crystal, space group, case, functional, lattice constant a [Å], lattice constant c [Å], density [g/cm³], mean distance to the nearest neighbour [Å], shortest distance from Sn to its first shell of neighbours [Å], longest distance from Sn to its first shell of neighbours [Å]
Cu4Sn, I4/m, +1.6% biaxial strain in the (001) plane, r2SCAN meta-GGA, 6.041, 3.717, 9.131, 2.587, 2.675, 2.715